DFT results

## TiTaGe2Si2 (C2)
r2SCAN results
density of states within about 0.4 eV of the Fermi level: 0.292 states/eV per atom

## LiBiO3 (R-3, #148)
r2SCAN results
hole mass (harmonic mean over directions): 2.845 m_e

## ordered Mo0.5W0.5O3 (P4mm, #99), vanadium atom occupying a Mo lattice site, substituted fraction x = 1/4
PBE+U results
remark: doubtful
net spin moment of the cell: 0.005 μB
largest spin moment on one atom: 0.000 μB

## BaAlBTiO6 (R3, #146)
LDA results
computed band gap: 3.65 eV

## D022 TiAl3, Hg atom occupying an Al lattice site (site 2 of 2), substituted fraction x = 1/27
PBEsol results
substitution energy: 0.80 eV

## wurtzite CdO, neutral Cu at an interstitial site, 36-atom host supercell
r2SCAN results
largest shift of a host atom: 1.088 Å

## ordered In0.5Al0.5N (P3m1, #156), C atom occupying a N lattice site (next to 4 Al), C doping level: 6.25%
PBEsol0 results
computed gap between filled and empty levels: 1.582 eV
largest spin moment on one atom: 0.324 μB

## rocksalt PbSe, (110) surface, t_film = 11.0 Å
HSE06 results
electron affinity: 4.18 eV
experiment: PbSe (Fm-3m): electron affinity 4.2 eV